| formula | symmetry | system | method | remark | E_f [eV] |
|---|---|---|---|---|---|
| Hf3Zr2S6Te4 | P1 | neutral Te vacancy (site 3 of 4), 30-site supercell, all Δμ = 0 relative to the elemental phases | PET-OMat-S (machine-learned potential) | doubtful: it includes the strain energy of another functional's geometry | 2.00 |
| Mg2PbMnO6 | R3 | neutral Mg vacancy (site 2 of 2), 40-site supercell, all Δμ = 0 relative to the elemental phases | DFT-r2SCAN | - | 8.74 |
| NbWRuCo5 | Pmm2 | neutral Co vacancy (site 2 of 5), 32-atom cell, from the pure elements | SOGGA11 | doubtful: it includes the strain energy of another functional's geometry | 1.56 |
| Sr4GeTeI2 | P2/m | neutral Te-on-Sr antisite (next to 2 Ge, 3 I and 1 Te), 32-atom cell, from the pure elements | DFT (LDA) | doubtful: it includes the strain energy of another functional's geometry | 0.85 |
| Zr2TiVS8 | P-3m1 | neutral H in an interstitial position, 36-site supercell, all Δμ = 0 relative to the elemental phases | SevenNet-0+D3(BJ) (machine-learned potential) | - | 0.65 |
| RbK3Na2As2 | P3m1 | neutral H in an interstitial position, 32-site supercell, all Δμ = 0 relative to the elemental phases | DFT-r2SCAN | - | 0.41 |
| Sc3InAl2N6 | P-3m1 | neutral Al antisite on the Sc site (site 2 of 2), 48-site supercell, all Δμ = 0 relative to the elemental phases | DFT-r2SCAN | - | 2.00 |
| HfZr2TaN4 | P3m1 | neutral Hf vacancy, 32-site supercell, all Δμ = 0 relative to the elemental phases | DFT-PBEsol | - | 2.89 |
| cubic Laves phase LaAl2 | - | neutral La vacancy, aluminum-rich, 24 atoms/cell | DFT-r2SCAN | - | 0.40 |
| LaRhPdGa2 | P4/nmm | neutral Pd-on-Rh antisite, 30-atom cell, from the pure elements | PET-OMat-S (machine-learned potential) | - | 0.09 |
| TiPt3SSe7 | Cm | neutral Pt vacancy (site 2 of 3), 24-site supercell, all Δμ = 0 relative to the elemental phases | SCAN+rVV10 | doubtful: it includes the strain energy of another functional's geometry | 3.41 |
| LaTa6Sn6 | P6/mmm | neutral Sn vacancy (site 1 of 3), 26-site supercell, all Δμ = 0 relative to the elemental phases | DFT-r2SCAN | - | 4.04 |
| Ag3In7Sn2 | P3m1 | neutral H in an interstitial position, 36-site supercell, all Δμ = 0 relative to the elemental phases | DFT (LDA) | doubtful: it includes the strain energy of another functional's geometry | 0.47 |
| IrCo2Ni3Si6 | Pmm2 | neutral Ir vacancy, 48-site supercell, all Δμ = 0 relative to the elemental phases | SevenNet-0 (machine-learned potential) | - | 1.28 |
| Mg3Sn2ZnO6 | Pm | neutral O vacancy (next to 1 Mg and 3 Sn), 24-site supercell, all Δμ = 0 relative to the elemental phases | HSE06+D3(BJ) | doubtful: it includes the strain energy of another functional's geometry | 4.11 |
| RbKAuSb | P2_1/m | neutral K vacancy, 32-site supercell, all Δμ = 0 relative to the elemental phases | MACE-MPA-0 (machine-learned potential) | - | 0.98 |
| Ta3Ni | Pm-3n | neutral Ta vacancy, 32-atom cell, Ni-rich | SevenNet-l3i5 (machine-learned potential) | - | 1.93 |
| Co2Ni6SiGe3 | Pm | neutral Si antisite on the Co site (next to 3 Ge, 8 Ni and 2 Si), 24-site supercell, all Δμ = 0 relative to the elemental phases | DFT-r2SCAN | - | 1.14 |
| ZrPdSb | Pnma | neutral Pd vacancy, 24-site supercell, all Δμ = 0 relative to the elemental phases | PET-MAD-S 1.6 (machine-learned potential) | - | 0.78 |
| BaMg11Zn | P-1 | neutral Zn antisite on the Mg site (next to 8 Mg and 2 Zn), 26-site supercell, all Δμ = 0 relative to the elemental phases | vdW-DF-cx | doubtful: it includes the strain energy of another functional's geometry | -0.05 |
| Ga4Al4N7As | Cm | neutral O in an interstitial position, 32-site supercell, all Δμ = 0 relative to the elemental phases | DFT-PBEsol | - | -1.17 |
| Sc3Zn2Ga | P-3m1 | neutral Zn vacancy, 36-site supercell, all Δμ = 0 relative to the elemental phases | r2SCAN+SOC | doubtful: it includes the strain energy of another functional's geometry | 1.61 |
| InGaAs2 | Pmc2_1 | neutral As vacancy (site 2 of 2), 32-site supercell, all Δμ = 0 relative to the elemental phases | DFT-HSE06 | doubtful: it includes the strain energy of another functional's geometry | 3.02 |
| KNdW2O8 | C2/m | neutral W vacancy (4-fold site), 24-atom cell, from the pure elements | DFT-r2SCAN | - | 13.22 |
| RbNaCuP | P21/m | neutral Cu vacancy, 32-atom cell, from the pure elements | DFT-PBEsol | - | 1.31 |
| In2GaP2As | Cm | neutral P vacancy (site 1 of 4), 36-atom cell, from the pure elements | DFT-r2SCAN | - | 3.14 |
| NbWTi2O8 | Cmm2 | neutral H interstitial, 24-atom cell, from the pure elements | DFT-r2SCAN | - | 0.82 |
| AgIn2Sn2 | I4mm | neutral In antisite on the Ag site, 25-site supercell, all Δμ = 0 relative to the elemental phases | PET-OMat-S (machine-learned potential) | - | 0.06 |
| MgIn2HfO6 | R3 | neutral H in an interstitial position, 40-site supercell, all Δμ = 0 relative to the elemental phases | LAK | doubtful: it includes the strain energy of another functional's geometry | 2.05 |
| Ti3Ga2N | P4_132 | neutral Ga vacancy, 24-site supercell, all Δμ = 0 relative to the elemental phases | DFT-PBEsol | - | 2.50 |
| ScAg8 | I4/mmm | neutral Sc antisite on the Ag site (next to 11 Ag and 1 Sc), silver-rich, 27 atoms/cell | OFR2 | doubtful: it includes the strain energy of another functional's geometry | -0.01 |
| Zr4Sb2AsP | P-3m1 | neutral Zr vacancy (3-fold site), 32-site supercell, all Δμ = 0 relative to the elemental phases | DFT-r2SCAN | - | 3.75 |